Simulation summary

Formula & Symmetry & Case & Theory & Remark & ΔE_sub [eV] \\
\hline
Ruddlesden-Popper Fe2O6Sr3 & - & Cd_Fe, 1-in-8 replacement & DFT-PBEsol & not the ground state & 1.23 \\
W2SnS4Se2 & P1 & As substituting for S (site 4 of 4), 1 in 16 & PET-OMat-S (machine-learned potential) & doubtful: it includes the strain energy of another functional's geometry & 1.17 \\
Ba3NaO9Ta2 & P-3m1 & S_O (next to 2 Ta), 1-in-18 replacement & DFT-r2SCAN & doubtful & 2.75 \\
A15 PdTi3 & - & Ta_Ti, 1-in-24 replacement & BEEF-vdW & doubtful: it includes the strain energy of another functional's geometry & 0.18 \\
ZnIn2SnAs4 & I-42m & Cd substituting for Zn, 1 in 4 & r2SCAN+SOC & doubtful: it includes the strain energy of another functional's geometry & 0.26 \\
AuLaS2 & Pbcm & Zr_La, 1-in-8 replacement & optB86b-vdW & doubtful: it includes the strain energy of another functional's geometry & 2.81 \\
Br3PbTl & Cmcm & S_Br (2-fold site), 1-in-18 replacement & DFT-r2SCAN & - & 2.38 \\
BLaMn2Si2 & P4/mmm & Sn_Si, 1-in-8 replacement & r2SCAN+rVV10 & doubtful & 0.48 \\
PdTe2 & Pnma & Se_Te (site 2 of 2), 1-in-16 replacement & DFT-r2SCAN & - & 0.18 \\
C2GeHf4P & P-6m2 & B_C, 1-in-8 replacement & r2SCAN+SOC & doubtful: it includes the strain energy of another functional's geometry & 0.86 \\
defect chalcopyrite Al2HgS4 & - & Si_Al (site 1 of 2), 1-in-10 replacement & DFT-r2SCAN & - & 2.67 \\
Ge2HfO8Sn & C2/m & S_O (next to 1 Ge, 1 Hf and 1 Sn), 1-in-24 replacement & MACE-MPA-0+D3(BJ) (machine-learned potential) & - & 4.45 \\
Ni2Np & C2/m & La_Np, 1-in-12 replacement & DFT-r2SCAN & doubtful: it includes the strain energy of another functional's geometry & -0.62 \\
AlBaPdSr & R3m & In_Al, 1-in-7 replacement & DFT-PBEsol & - & -0.10 \\
LaPd2Y & P4/mmm & Ag_Pd, 1-in-16 replacement & DFT-PBEsol & - & 1.04 \\
C5Nb2Si3 & P3m1 & N_C (site 3 of 5), 1-in-20 replacement & BEEF-vdW & - & -1.66 \\
Bi4Cu3La3 & I-43d & As_Bi, 1-in-16 replacement & SevenNet-0+D3(BJ) (machine-learned potential) & - & -0.27 \\
C4HfSi2W & P3m1 & In_Si (site 1 of 2), 1-in-8 replacement & PET-MAD-S 1.6 (machine-learned potential) & - & 2.77 \\
Sb2S3 & P-1 & Si substituting for Sb (site 3 of 4), 1 in 16 & HSE06+D3(BJ) & doubtful: it includes the strain energy of another functional's geometry & 0.29 \\
Hg10SSeTe8 & P1 & Sb_Te (site 7 of 8), 1-in-16 replacement & r2SCAN+D4 & doubtful: it includes the strain energy of another functional's geometry & 0.90 \\
AuIn8La2 & P4/mmm & Sr_La, 1-in-8 replacement & MACE-MPA-0 (machine-learned potential) & - & 0.72 \\
Cl3KTc & Cc & Se_Cl (site 1 of 6), 1-in-24 replacement & MACE-MPA-0 (machine-learned potential) & - & 0.88 \\
SrSiO3 & P-1 & Lu substituting for Sr (site 3 of 3), 1 in 6 & SevenNet-l3i5 (machine-learned potential) & - & 0.81 \\
Ti3Ag3S8 & R-3m & Nb substituting for Ti, 1 in 6 & DFT-PBEsol & - & 0.92 \\